Computed values

HISS predicts that the (0001) facet of Mo4Ta3 (R-3m) (19.5 Å thick film) (remark: doubtful: it includes the strain energy of another functional's geometry) has a surface energy γ of 4.09 J/m2.
HSE06+D3(BJ) predicts that a Br dopant on a Se site (6-fold site) in scandium(III) selenide (R-3m) (1-in-21 replacement) has a calculated widest band gap in the vicinity of the Fermi level of 2.074 eV and a calculated HOMO-LUMO energy gap ΔEHL of 0.000 eV. Measurements on undoped Sc2Se3 (Fddd) find a band gap of 2.13 eV.
GGA-PBEsol gives Bi substituting for Sb (site 2 of 4) in In3Ga2PSb4 (R3m) (1 in 16) a D(E) averaged from about 0.4 eV below to about 0.4 eV above EF of 0.112 states/eV per atom.
r2SCAN0 gives a Cl dopant on a S site (site 3 of 3) in AlNiY3S7 (P6_3) (1-in-14 replacement) (remark: doubtful) a calculated widest band gap in the vicinity of the Fermi level of 2.515 eV.